Simulation summary

Hg3Pt2Y3 (P-62m)
functional: SevenNet-0 (machine-learned potential)
cell volume per atom: 23.5 Å³ per atom

LaBaO6I (P312), in the unit cell of BaLuO6I
functional: PBEsol+SOC
calculated minimum vertical band gap: 2.381 eV

Hf2FeGe (Cmcm)
functional: MACE-MPA-0 (machine-learned potential)
bulk modulus B0: 129 GPa

Zr3MgC (Pm-3m)
functional: DFT (r2SCAN)
reflectance (589 nm): 45.64 %
refractive index n (λ = 589 nm): 3.542
589 nm extinction coefficient: 2.331
refractive index n (λ = 193 nm): 1.908
193 nm extinction coefficient: 1.862

C6H2B2F2Se4 (P-1)
functional: HSE06+D3(BJ)
remark: doubtful
effective mass of electrons: 1.09 mₑ

IrNaRbF6 (P312)
functional: DFT (PBEsol)
total magnetic moment per atom: 0.11 Bohr magnetons per atom

Sn2Ir2SeS (Pc), (010)-plane biaxial strain: +2.4%
functional: DFT (r2SCAN)
effective mass of electrons: 1.65 mₑ

AgTlSe (P4/nmm)
functional: rev-vdW-DF2
remark: without LO-TO splitting
highest-frequency Γ mode without LO–TO splitting: 138 cm-1

NiIrZr2 (Amm2)
functional: PET-OMat-S (machine-learned potential)
formation energy from the elements: -0.70 eV/atom

PbCaF6 (R-3)
functional: DFT (r2SCAN)
remark: doubtful: the cell is unstable against strain in DFT
elastic stiffness c11: 74.50 GPa
elastic stiffness c12: 60.16 GPa
elastic stiffness c13: 28.59 GPa
elastic stiffness c33: 130.7 GPa
elastic stiffness c44: -10.25 GPa

Cs2Rh2NiS4 (Cmme), -2.4% biaxial strain in the (001) plane
functional: hybrid DFT (HSE06)
calculated minimum vertical band gap: 0.674 eV

RuNi3Pt2 (P3m1), on the lattice of RuNi3Cu2
functional: GAM
total magnetic moment per atom: 0.32 Bohr magnetons per atom